Simulation summary

When the neutral $\mathrm{In_{Al}}$ defect in ordered In$_{0.25}$Ga$_{0.25}$Al$_{0.5}$N in I-42m, tetragonal (relative to the pure elements, supercell of 40 atoms) is calculated with LDA (remark: doubtful: it includes the strain energy of another functional's geometry), the defect formation energy is 3.13 eV.

When the Pt-Au-Cu compound Pt$_2$AuCu in P6$_3$/mmc, hexagonal is calculated with r2SCAN, the lattice parameter a is 2.763 Å and the length of lattice vector c is 18.18 Å.

When the (10-11) surface of In$_2$Se (indium(I) selenide) in P-3m1, trigonal (8.9 Å thin film) is calculated with r2SCAN, the WF is 3.82 eV.

When the La-Ir-Rh-Au compound La$_2$IrRhAu in Pm, monoclinic is calculated with BLYP (remark: doubtful: it includes the strain energy of another functional's geometry), the formation energy referenced to the Cmmm phases of La$_2$Rh$_2$Au and La$_2$Ir$_2$Au is -0.873 meV atom⁻¹.

When the Mn-Pd-Co-Ni compound MnPdCoNi$_5$ in Amm2, orthorhombic is calculated with PBEsol, the cell volume per atom is 11.3 Å^3/atom.

When the (001) surface of niobium nickel arsenide NbNiAs in Pnma, orthorhombic (14.4 Å thin film) is calculated with HSE06, the N(E) within ~0.2 eV of E$_F$ is 0.349 states/eV per atom.

We ran BEEF-vdW on the (100) surface of IrCs$_2$ClBr$_5$ in I4mm, tetragonal (11.0 Å thin film) and found that its WF is 6.12 eV.

We ran SevenNet-l3i5 (machine-learned potential) on the magnesium lead selenide MgPb$_2$Se$_3$ in P-3m1, trigonal and found that its cell volume per atom is 26.9 Å^3/atom.

When the neutral $\mathrm{V_{In}}$ defect in Ta-Fe-In compound TaFe$_4$In in F-43m, cubic (relative to the pure elements, supercell of 24 atoms) is calculated with HSE06 (remark: doubtful: it includes the strain energy of another functional's geometry), the defect formation energy is 3.14 eV.

When In substituting for Pd in ScZr2PdCu2Al3 in Amm2 (1 in 4) is calculated with HSE06, the N(E) within ~0.4 eV of E$_F$ is 0.456 states/eV per atom.

When the $\mathrm{Pb_{Sn}}$ defect (site 2 of 3) in La-Pd-Ti-Sn compound La$_2$Pd$_3$TiSn$_4$ in C222, orthorhombic (1 out of 12) is calculated with r2SCAN+SOC (remark: doubtful: it includes the strain energy of another functional's geometry), the substitutional energy is 0.62 eV.

When the (010) surface of titanium tantalum aluminum carbide TiTaAl$_2$C$_4$ in C2/m, monoclinic (7.7 Å thin film) is calculated with PBEsol, the N(E) within ~0.2 eV of E$_F$ is 0.350 states/eV per atom.

We ran DD-RSH-CAM on the $\mathrm{Pb_{Sr}}$ defect in rock-salt strontium oxide in Fm-3m, cubic (1 out of 16) and found that its calculated maximum gap around the Fermi energy is 4.842 eV and its calculated gap between the highest occupied and lowest unoccupied levels is 4.842 eV. When undoped SrO (Fm-3m) is measured, the band gap is 5.8 eV.

We ran BEEF-vdW on the $\mathrm{Ca_{Au}}$ defect in A15 AuNb$_3$ (1 out of 8) (remark: doubtful: it includes the strain energy of another functional's geometry) and found that its substitutional energy is 3.16 eV.

When the $\mathrm{Hg_{Ga}}$ defect (site 1 of 5) in AlGa$_5$P$_3$As$_3$ in P3m1, trigonal (1 out of 15) is calculated with r2SCAN+rVV10+SOC, the substitutional energy is 1.74 eV.

When the (100) surface of Cu2InSn in Pmmn (8.1 Å film) is calculated with rMS-RPBEl (remark: doubtful: it includes the strain energy of another functional's geometry), the surface energy per unit area is 0.88 J/m².